Simulation summary

Crystal	Space group	Theory	Shear modulus [GPa]	E-modulus [GPa]
TiFeBiCaO6	R3	r2SCAN+U	67	173
silver bismuth sulfide (AgBiS2)	R-3m	r2SCAN	18	50
half-Heusler lanthanum platinum bismuthide	-	r2SCAN	35	93
GdAgO3	Pbcm	r2SCAN	54	141
Ga9Mg3O16	P-4m2	r2SCAN	79	208
W4FeB4	Amm2	r2SCAN	202	507
alpha-potassium alanate	-	r2SCAN+rVV10	8	21
In2TeSe4	I4/m	r2SCAN+rVV10	18	44
CBTSe (BaCu2SnSe4)	Ama2	r2SCAN+rVV10	23	58
ScBiGe2Te6	R3	r2SCAN+rVV10	16	39
InCdHgNaTe4	I-4	r2SCAN	9	25
WZrO4	C2/m	r2SCAN+U	93.3	247